Compound & Space group & Functional & Remark & Magnetization M [Bohr magnetons per atom] \\
\hline
ilmenite-type calcium metaplumbate & - & r²SCAN & - & 0.0 \\
SmZnGe & P63/mmc & GGA-PBE & 4f moments left out & 0.0 \\
potassium manganese chloride & P4/mbm & r²SCAN & - & 0.0 \\
Rb9Mn2Se4Cl5 & I4/mmm & r²SCAN+rVV10 & - & 0.0 \\
HgHfN2 & R-3m & r²SCAN+D4 & - & 0.0 \\
LiCoF4 & P21/c & r²SCAN+rVV10 & - & 0.0 \\
Y2VReN6 & R3 & r²SCAN & - & 0.0 \\
NdSmO3 & Ibca & r²SCAN & 4f moments left out & 0.0 \\
K2CuFe(CN)6 & P-1 & r²SCAN & the magnetic order is undecided & 0.1 \\
SnGeF8 & Cmmm & r²SCAN+rVV10 & - & 0.0 \\
LuTa3N4 & P63/mmc & r²SCAN & - & 0.0 \\
silver tetrafluoroaurate & C2/m & r²SCAN & - & 0.0 \\